Computed values

r2SCAN+rVV10 predicts that Fm-3m PbS(110) on P3221 SiO2(10-11), fit 2 has a minimum atom–atom distance between film and substrate of 2.06 Å.